V2CoB2 [P4/mbm]
functional: r²SCAN
NN B–B separation: 1.76 Å
shortest Co–B bond length: 2.23 Å
shortest V–B bond length: 2.24 Å

Ta4Nb3 [No. 166]
functional: r²SCAN
NN Nb–Nb separation: 2.81 Å
shortest Ta–Nb bond length: 2.83 Å